Computed values

MnGa2Se4 (space group P-42m), (001) surface, ending in half a plane of Mn over 2 Se by r²SCAN+rVV10 → energy of occupied surface states above the valence band maximum 0.54 eV, azimuthally averaged tensile surface stress -0.4 N/m
MgH₂Se₂O₈ (space group P2₁/c), (011) slab, O (out of HO) termination above a half-occupied layer of O, Se, H, H (out of HO) and 2 O by DFT-r2SCAN → energy of occupied surface states above the valence band maximum 0.51 eV, azimuthally averaged tensile surface stress 0.4 N/m
PdSe₂O₆ (space group P2₁/c), (010) slab, O termination above O, Se, O and Pd by DFT-r2SCAN → energy of occupied surface states above the valence band maximum 0.69 eV, empty surface state depth below EC 0.63 eV, azimuthally averaged tensile surface stress 0.1 N/m
OsNd₂NaO₆ (space group P2₁/c), (010) slab, O termination above O and Nd by DFT-r2SCAN (remark: 4f levels left out) → energy of occupied surface states above the valence band maximum 0.24 eV, azimuthally averaged tensile surface stress 0.0 N/m
CrSbP₂O₈ (space group P2₁/m), (010) slab, 2 O termination above CrSbP₂O₄ by r²SCAN+U → energy of occupied surface states above the valence band maximum 0.50 eV, empty surface state depth below EC 0.11 eV, azimuthally averaged tensile surface stress 0.3 N/m
ilmenite-type MnNiO₃ (space group R3̄), (101̄4) slab, O termination above 2 O by r²SCAN+U → energy of occupied surface states above the valence band maximum 0.60 eV, empty surface state depth below EC 0.34 eV, azimuthally averaged tensile surface stress 2.1 N/m
Ga₂Ca₂O₅ (space group Ima2), (010) slab, a half-occupied layer of O termination above O by DFT-r2SCAN → energy of occupied surface states above the valence band maximum 0.16 eV, empty surface state depth below EC 0.14 eV, azimuthally averaged tensile surface stress 0.4 N/m
CaGeSiO₅ (space group C2/c), (011) slab, O termination above 2 O and CaO by DFT-r2SCAN → energy of occupied surface states above the valence band maximum 0.59 eV, empty surface state depth below EC 0.20 eV, azimuthally averaged tensile surface stress -0.2 N/m
VSr₂N₃ (space group C2/c), (010) slab, 2 Sr termination above 2 N by DFT-r2SCAN → energy of occupied surface states above the valence band maximum 0.12 eV, empty surface state depth below EC 0.21 eV, azimuthally averaged tensile surface stress 1.4 N/m
Co₂SeO₃F₂ (space group Pnma), (001) slab, Se termination above 2 O (out of O₂F₂), 2 F (out of O₂F₂), O and 4 Co by r²SCAN+U → energy of occupied surface states above the valence band maximum 0.12 eV, azimuthally averaged tensile surface stress 0.6 N/m
CsSO₃F (space group P2₁/c), (010) slab, a half-occupied layer of O termination above S, Cs, OF, OF, Cs, S and 4 O by DFT-r2SCAN → energy of occupied surface states above the valence band maximum 0.54 eV, azimuthally averaged tensile surface stress 0.2 N/m
SrV4O10 (space group P-1), (010) surface, ending in VO2 over O by r²SCAN+U → energy of occupied surface states above the valence band maximum 0.28 eV, empty surface state depth below EC 0.13 eV, azimuthally averaged tensile surface stress 1.5 N/m
FeKCs₂F₆ (space group Fm3̄m), (100) slab, a half-occupied layer of Cs termination above F by r²SCAN+U → energy of occupied surface states above the valence band maximum 0.18 eV, azimuthally averaged tensile surface stress 0.3 N/m
LuTa3O9 (space group P21/m), (10-1) surface, ending in 2 O over Lu and O by DFT-r2SCAN → energy of occupied surface states above the valence band maximum 0.36 eV, azimuthally averaged tensile surface stress -1.1 N/m
Sc₂GeO₅ (space group C2/c), (001) slab, a half-occupied layer of Sc termination above O, O, 2 O, Sc, GeO, GeO, Sc, 2 O, O, O and 2 Sc by DFT-r2SCAN → energy of occupied surface states above the valence band maximum 0.47 eV, empty surface state depth below EC 0.51 eV, azimuthally averaged tensile surface stress -0.2 N/m
B (space group Pnnm), (010) surface, ending in B (out of 3 B) over 2 B (out of 3 B), 2 B, 2 B, 2 B, 2 B, 3 B, 3 B and 2 B by DFT-r2SCAN → energy of occupied surface states above the valence band maximum 0.74 eV, azimuthally averaged tensile surface stress 0.5 N/m
PdSrF₄ (space group I4/mcm), (112) slab, F termination above 2 F by DFT-r2SCAN → energy of occupied surface states above the valence band maximum 0.19 eV, empty surface state depth below EC 1.31 eV, azimuthally averaged tensile surface stress 1.0 N/m
K₂S₂O₈ (space group P1̄), (010) slab, O termination above K by DFT-r2SCAN → energy of occupied surface states above the valence band maximum 0.37 eV, azimuthally averaged tensile surface stress 0.4 N/m
Mn₂Y₂O₇ (space group Fd3̄m), (211) slab, a half-occupied layer of YMn termination above 2 O by r²SCAN+U → energy of occupied surface states above the valence band maximum 0.74 eV, empty surface state depth below EC 0.39 eV, azimuthally averaged tensile surface stress -0.5 N/m
Rb₄B₉S₉ (space group P1̄), (11̄0) slab, S termination above Rb by DFT-r2SCAN → energy of occupied surface states above the valence band maximum 0.24 eV, azimuthally averaged tensile surface stress 0.2 N/m
V₃LaO₉ (space group P2₁/m), (001) slab, 2 O termination above VO by DFT-r2SCAN → energy of occupied surface states above the valence band maximum 0.10 eV, azimuthally averaged tensile surface stress 1.2 N/m
Sm2Ta2O7Cl2 (space group C2/m), (001) surface, ending in half a plane of O over Cl by DFT-r2SCAN (remark: 4f levels left out) → energy of occupied surface states above the valence band maximum 0.36 eV, azimuthally averaged tensile surface stress 0.3 N/m
AlGaTeO₆ (space group P4₂nm), (100) slab, 3 O termination above GaAlTe by DFT-r2SCAN → energy of occupied surface states above the valence band maximum 0.54 eV, empty surface state depth below EC 0.11 eV, azimuthally averaged tensile surface stress 1.5 N/m
WMnSrBaO₆ (space group F4̄3m), (110) slab, 2 O termination above BaSrMnWO₂ by r²SCAN+U → energy of occupied surface states above the valence band maximum 0.35 eV, azimuthally averaged tensile surface stress 0.9 N/m